| Crystal | System | Theory | Remark | Result |
|---|---|---|---|---|
| H-decorated V_O near the interface between Al2O3 and GaN(0001) | 1.1 Å into amorphous Al2O3 from interface 2 (N face, (000-1), of GaN) | HISS | one site in one model; a metastable level in HSE06; the passivant doesn't stay bonded at the defect; includes a wider rearrangement of the stack; its depth differs with its charge; the same calculation in HSE06 missed its lab check | thermodynamic charge-state transition energy (+2/+1) from the valence band top of GaN 0.79 eV; thermodynamic charge-state transition energy (0/-1) from the valence band top of GaN 3.68 eV |
| near-interface H_i at the GaN(0001)/Al2SiO5 interface | 2.5 Å into the amorphous Al2SiO5 from interface 1, the Ga face, (0001), of GaN against Al2SiO5, bonded to 1 O at charge +1, bonded to 1 Al + 1 Si at charge -1 | HISS | one site in one model; includes a wider rearrangement of the stack; the same calculation in HSE06 missed its lab check | thermodynamic charge-state transition energy (+1/-1) from the valence band top of GaN 3.72 eV |
| a Ga vacancy near the interface of SiO2 on GaN(1-100) | 6.3 Å into the GaN from interface 1, at a site bonded to 4 N | HISS | one site in one model; the defect moves or rebonds away from this site; the same calculation in HSE06 missed its lab check | thermodynamic charge-state transition energy (+4/+3) from the valence band top of GaN 0.30 eV; thermodynamic charge-state transition energy (+3/0) from the valence band top of GaN 1.09 eV |
| silicon dangling bond back-bonded to three N atoms with an O atom added, near the interface of Si3N4 on the polar faces of GaN | 1.0 Å into amorphous Si3N4 from interface 2 (N face, (000-1), of GaN) | TASK | one site in one model; a metastable level in HSE06; a lower structure may be missing; the passivant also bonds to other atoms; its rebonding leaves an atom further out short of a bond; the same calculation in HSE06 missed its lab check | thermodynamic charge-state transition energy (+1/0) from the valence band top of GaN 2.15 eV |